Computed values

We ran r²SCAN+rVV10 on a full inhibitor layer of butylsilane (bound by SiH3(nBu) + H* → SiC4H11* + H2) on amorphous HfO2 film surface with an areal OH density of 6.7/nm² (A = 1.19 nm², θ = 4.2 molecules nm⁻²) (remark: one patch of a glass that a learned potential made; this layer may not form) and found that its highest occupied level of the slab (relative to vacuum) is -5.92 eV and its lowest unoccupied level of the slab (relative to vacuum) is -1.61 eV.
When 4H-SiC(0001), with one H on each top Si atom (1.56 nm² cell) is calculated with HSE06-D3(BJ)//r²SCAN+rVV10 (remark: on the hexagonally stacked one of this polytype's two terraces), the highest occupied level of the slab (relative to vacuum) is -6.50 eV and the lowest unoccupied level of the slab (relative to vacuum) is -2.59 eV.